Calculated properties

Compound  Case  Theory  Remark  Mean initial-state Si 2p binding-energy shift (relative to the mean line inside the Si) [eV]  Lowest initial-state Si 2p binding-energy shift (relative to the mean line inside the Si) [eV]  Highest initial-state Si 2p binding-energy shift (relative to the mean line inside the Si) [eV]
nitrided SiO₂/Si(110)  model's 19 Si atoms bonded to four O in the amorphous SiO2 in a stack  PBEsol on HSE06 geometries  atoms' shifts narrowly missed their lab check; one small model of the interface; the frozen core made Si's shifts 12% too large in test molecules; includes this model's interface dipole  1.35  1.02  1.71